Computed values

Sr3Ti14N21 [P3]; DFT (r2SCAN); ΔE_f -1.6 eV atom⁻¹
Ba2SrUO6 [I4/mmm, tetragonal], non-spin-polarized; hybrid DFT (HSE06); ΔE_f -3.1 eV atom⁻¹ [measured: Ba2SrUO6 (perovskite type): formation enthalpy = -3257.3 kJ/mol, or -3.376 eV/atom (298.15 K, solution calorimetry)]
Ba2IrTaO6 [Fm-3m, cubic]; DFT (r2SCAN); ΔE_f -2.7 eV atom⁻¹
CsAgTe [Pmma, orthorhombic]; DFT (r2SCAN); ΔE_f -0.8 eV atom⁻¹